TiMoPt4 [Pmmm] by MACE-MPA-0 (machine-learned potential) -> lowest optical phonon at the zone centre (negative if imaginary) 68.34 cm⁻¹
In6BSb7 [R3] by PBEsol -> lowest optical phonon at the zone centre (negative if imaginary) 43.41 cm⁻¹
Ti2Rh2GaAl [P-6m2] by PBEsol -> lowest optical phonon at the zone centre (negative if imaginary) 37.03 cm⁻¹
NaGaW2O8 [P-3m1] by PET-OMAD-S (machine-learned potential) -> lowest optical phonon at the zone centre (negative if imaginary) 40.63 cm⁻¹
C6H7NO3 [P21/m], external pressure of 1.5 GPa by rVV10 -> lowest optical phonon at the zone centre (negative if imaginary) 59.68 cm⁻¹
Pd5SnGa [P4/mmm] by PET-OMAD-S (machine-learned potential) -> lowest optical phonon at the zone centre (negative if imaginary) 90.75 cm⁻¹
NbPt5Pd2 [I4/mmm] by PET-OMAD-S (machine-learned potential) -> lowest optical phonon at the zone centre (negative if imaginary) 87.71 cm⁻¹
silver hydrogen difluoride [P63/mmc] by Hartree-Fock -> lowest optical phonon at the zone centre (negative if imaginary) -280.8 cm⁻¹
strontium zincate [P4/mmm] by PET-OMat-S (machine-learned potential) -> lowest optical phonon at the zone centre (negative if imaginary) -112.4 cm⁻¹
C4H6Cl10Si4 [P-1], external pressure of 4 GPa by r2SCAN+D3(BJ) -> lowest optical phonon at the zone centre (negative if imaginary) 70.89 cm⁻¹
C2H9N4O4As [Cc], at 1.5 GPa by r2SCAN+D3(BJ) -> lowest optical phonon at the zone centre (negative if imaginary) 41.66 cm⁻¹
Mg2Cd2S3Se [P4/mmm] by MACE-MPA-0 (machine-learned potential) -> lowest optical phonon at the zone centre (negative if imaginary) 44.27 cm⁻¹
Mn3CuPtNi7 [Pmmm] by PBEsol -> lowest optical phonon at the zone centre (negative if imaginary) 94.89 cm⁻¹
Ag3TaS3Te [R3m] by r2SCAN -> lowest optical phonon at the zone centre (negative if imaginary) 38.98 cm⁻¹
PdAgZnAl [F-43m] by PET-OMat-S (machine-learned potential) -> lowest optical phonon at the zone centre (negative if imaginary) 108.0 cm⁻¹
GaBPAs [R3m], under biaxial strain of +1.2% in the (0001) plane by r2SCAN -> lowest optical phonon at the zone centre (negative if imaginary) 109.2 cm⁻¹
Al4Te2SeS [R3m] by PET-OMAD-S+D3(BJ) (machine-learned potential) -> lowest optical phonon at the zone centre (negative if imaginary) 27.26 cm⁻¹
AgPSe [Pnma] by MACE-MPA-0 (machine-learned potential) -> lowest optical phonon at the zone centre (negative if imaginary) 22.64 cm⁻¹
Mg2Cu [Fm-3m], on the lattice of Mg2Ni by LDA -> lowest optical phonon at the zone centre (negative if imaginary) 226.7 cm⁻¹
ordered Zr0.8Ti0.2Mg [P4/mmm] by SevenNet-0 (machine-learned potential) -> lowest optical phonon at the zone centre (negative if imaginary) 52.89 cm⁻¹
MgHg3Se3Te [P3m1] by r2SCAN -> lowest optical phonon at the zone centre (negative if imaginary) 16.58 cm⁻¹
PtCo3Al4 [P4/mmm] by MACE-MPA-0 (machine-learned potential) -> lowest optical phonon at the zone centre (negative if imaginary) 75.62 cm⁻¹
ordered Cd0.6Hg0.4Te [Imm2] by Stillinger-Weber (force field) -> lowest optical phonon at the zone centre (negative if imaginary) 37.83 cm⁻¹
Pb3STe2 [Immm] by PBEsol -> lowest optical phonon at the zone centre (negative if imaginary) -72.10 cm⁻¹
Sn5Ge3Si2 [Imm2] by PET-MAD-S 1.6 (machine-learned potential) -> lowest optical phonon at the zone centre (negative if imaginary) 41.89 cm⁻¹
Pt6PbAl [P4/mmm] by PBEsol -> lowest optical phonon at the zone centre (negative if imaginary) 58.85 cm⁻¹
Ti3MoCo2Si3 [Amm2] by MACE-MPA-0 (machine-learned potential) -> lowest optical phonon at the zone centre (negative if imaginary) 139.7 cm⁻¹
TaMoW2 [Fm-3m] by PET-MAD-S 1.6 (machine-learned potential) -> lowest optical phonon at the zone centre (negative if imaginary) 154.1 cm⁻¹
TiHfCN [P4/mmm] by PBEsol -> lowest optical phonon at the zone centre (negative if imaginary) 226.5 cm⁻¹
CaTiCl5 [C2/c] by PBEsol -> lowest optical phonon at the zone centre (negative if imaginary) -32.72 cm⁻¹
C52H32N6 [P-1] by rVV10 -> lowest optical phonon at the zone centre (negative if imaginary) 36.88 cm⁻¹
Ta3PdIr2 [P4/mmm] by PBEsol -> lowest optical phonon at the zone centre (negative if imaginary) 67.28 cm⁻¹